Compound & System & Theory & Remark & Result \\
\hline
SiBr(CH$_3$)$_3$* dissociation into SiBr(CH$_3$)$_2$* and CH$_3$* on Mo(110) & - & r²SCAN+rVV10//rev-vdW-DF2 & the same calculation in rev-vdW-DF2 missed its lab check; the path may rise further; only an estimate, as no saddle converged; further bonds break past the saddle; the top lies below the separated reactants or products & activation energy (E$_a$) relative to the adsorbed reactant state 0.30 eV; transition-state level on the energy profile, with the gas-phase reactant as zero -0.64 eV \\
C–H bond scission in C5H6* to give C5H5* and H* on Rh(111) & - & r²SCAN+rVV10//rev-vdW-DF2 & the same calculation in rev-vdW-DF2 missed its lab check; the slab's lower magnetic state isn't used & activation energy (E$_a$) relative to the adsorbed reactant state 0.23 eV; transition-state level on the energy profile, with the gas-phase reactant as zero -2.43 eV \\
SiF$_2$(CH$_3$)$_2$* dissociation into SiF$_2$CH$_3$* and CH$_3$* on Ru(0001) & - & optB88-vdW//rev-vdW-DF2 & the same calculation in rev-vdW-DF2 missed its lab check & activation energy (E$_a$) relative to the adsorbed reactant state 0.97 eV; transition-state level on the energy profile, with the gas-phase reactant as zero 0.47 eV \\
dissociation of adsorbed IrCl into adsorbed Ir and Cl on Ir(111) with 9.7 preadsorbed O atoms per nm² & periodic surface cell of 1.03 square nanometres & r²SCAN+rVV10//rev-vdW-DF2 & the same calculation in rev-vdW-DF2 missed its lab check on clean surfaces' barriers; the layer rearranges into a higher form than its reference, and a lower one may exist; the barrier may be too high, as the path starts above the reactants' lowest state; the saddle has no imaginary mode on a rigid slab; the search may have missed a lower arrangement of the layer & activation energy (E$_a$) relative to the adsorbed reactant state 2.08 eV; reverse reaction barrier with respect to separately adsorbed products 1.46 eV \\